Simulation summary

Formula  Symmetry  Case  Functional  Remark  Isotropic ¹⁷⁷Hf hyperfine coupling a [MHz]  Axial ¹⁷⁷Hf hyperfine coupling b (A∥ = a + 2b) [MHz]
HfO2  Pca21  Lu on Hf's site, charge 0, spin 1/2, about C1 symmetry, nucleus: Hf with 7 O at 2.05 to 2.20 Å, 3.17 Å from the atom with the most spin  HSE06  a lower, rearranged state exists; the defect's images may have set the spin's place; the electron may be partly the host's own; the isotropic part lacks core polarization  -8.09  -0.26